Simulation summary

Formula, System, Functional, Remark, Computed smallest direct gap [eV], measured
orthorhombic BaF2, "(0 1 0) slab, 4.1 Å thick layer", PBEsol, doubtful, 7.103, "bulk BaF2 (fluorite, Fm-3m): smallest direct gap = 11.0 eV (single crystal, Γ15-Γ1 interband transition, above exciton peak, reflection spectra)"